Calculated properties

With DFT-PBEsol, we obtain for the (001) facet of ZrGe2 in #63 (7.5 Å thick) a mean distance to the closest neighbouring atom of 2.620 angstrom, a geometric slab thickness excluding atomic radii of 5.832 angstrom and a smallest interatomic separation of 2.537 angstrom.

With rev-vdW-DF2, we obtain for a nanosheet of GeBiSbSe4 in #160 (2 layers thick) a mean distance to the closest neighbouring atom of 2.812 angstrom, an out-of-plane distance between the outermost atoms of 23.72 angstrom and a mean interlayer spacing ⟨d⟩ of 13.17 angstrom.

Calculations on a film, in (110) orientation, of AlAs (t ≈ 8 Å, outermost As atoms replaced with Sb) with DFT-PBEsol yield a mean distance to the closest neighbouring atom of 2.481 angstrom, an out-of-plane distance between the outermost atoms of 7.110 angstrom and a nearest-neighbour separation between a substitutional atom and the host film of 2.597 angstrom.

Calculations on a nanosheet of Ta3Te4S2 with DFT-PBEsol yield a mean distance to the closest neighbouring atom of 2.590 angstrom, an out-of-plane distance between the outermost atoms of 3.804 angstrom, a lattice constant a of 6.048 angstrom, a cell parameter along the b axis of 10.47 angstrom, an average distance between S and its 3 nearest neighbours of 2.442 angstrom and an average distance between Te and its 3 nearest neighbours of 2.791 angstrom.